DFT results

formula  symmetry  case  theory  remark  result
ScFe₄Ga  F4̄3m, #216  Hf substitutional on Sc (Hf_Sc), on 1 of 4 sublattice sites  PBEsol+DMFT  -  largest lasting moment of a d shell in the paramagnet 1.444 μB; largest instantaneous moment of a d shell 2.200 μB
Cr₈BC₃  C2, #5  -  r²SCAN  -  mean distance from B to its 10 nearest neighbours 2.152 Å; mean distance from C to its 10 nearest neighbours 2.137 Å
MnFe₄Ni₅  P4/m, #83  -  GGA-PBEsol  -  energy of formation 0.0 eV per atom
K₂YO₆I  Fm3̄m, #225  (110) face, film 11.6 angstroms in thickness  r2SCAN+D3(BJ)  -  electron affinity 3.5 eV
dilithium oxide (Li₂O)  Fm3̄m, #225  Ir substitutional on Li (Ir_Li), on 1 of 32 sublattice sites  HSE  -  net spin moment of the cell 2 μB; largest spin moment on one atom 1.463 μB
CoC₄N₂H₈O₄  C2/m, #12  two-dimensional (2D) nanosheet, 2-layer  r2SCAN+rVV10  -  cleavage energy 0.5 J/m²
Ag₂SnTe₃  Cc, #9  As substitutional on Te (As_Te) (site 3 of 3), on 1 of 18 sublattice sites  r2SCAN+SOC  doubtful: it includes the strain energy of another functional's geometry  substitution energy 0.9 eV
Zr₃Co₂PtAl₃  P6̄2m, #189  -  optB88-vdW  -  density of states within about 0.4 eV of the Fermi level 0.605 states/eV per atom